[ωB97M-V/SMD//B3LYP-D4] TS3, aqueous H2O2 attack on the Sc-O bond of Sc(OH)2(H2O)-OSc(OH)2(H2O) (Sc2O3 cluster), O-O bond of H2O2 retained, 3 further explicit waters, etchant at 1 mol/L, a path on which the metal first binds the new group; at this point: Sc-O breaks: bond order (Wiberg) of the Sc–O linkage to the departing fragment = 0.07, IAO atomic charge at the Sc centre = 1.40 e, leaving O atom charge (IAO) = -0.85 e